First-principles data

[r²SCAN+U] KCoF4 (P21/m): magnetic moment = 0.00 μB/atom
[rev-vdW-DF2] Hg4TeI2 (Fmm2): magnetic moment = 0.00 μB/atom
[r²SCAN+U] Cs3NiO2(O2)2 (P-1) (remark: the magnetic order is undecided): magnetic moment = 0.05 μB/atom
[PBE] B2 CoGa: magnetic moment = 0.00 μB/atom
[r2SCAN] CaLaMgTaO6 (Pc): magnetic moment = 0.00 μB/atom
[r²SCAN0] Cs2NaAlF6 (Fm-3m): magnetic moment = 0.00 μB/atom
[r²SCAN+D4] HgIBr (Cmc21): magnetic moment = 0.00 μB/atom
[r²SCAN+D4] (P3N3Br2Cl4)(Br2) (Cm): magnetic moment = 0.00 μB/atom
[r2SCAN] Cs2NiAs2 (Cmcm): magnetic moment = 0.00 μB/atom
[r2SCAN] Eu6N3Br2F (P-3m1) (remark: the magnetic order is undecided): magnetic moment = 3.50 μB/atom
[PBEsol] tetragonal BaNi2As2 (I4/mmm): magnetic moment = 0.00 μB/atom
[r²SCAN+rVV10] Sr2LaCl7 (P21/m): magnetic moment = 0.00 μB/atom